First-principles data

zinc-blende gallium arsenide [#216], chromium replacing gallium, neutral defect with 3 unpaired electrons, concentration 1 × 10²⁰ cm⁻³
functional: r2SCAN + T-matrix and Boltzmann transport
remark: this method missed its lab check; leaves out scattering by the defect's spin or reorientation; rough, as its electronic state depends on the k-points
lattice thermal conductivity κL at 300 K for a boundary mean free path of 20 nm: 5.67 W/m-K
lattice thermal conductivity κL at 300 K for a boundary mean free path of 100 nm: 10.2 W/m-K
lattice thermal conductivity κL at 300 K for a boundary mean free path of 1000 nm: 14.0 W/m-K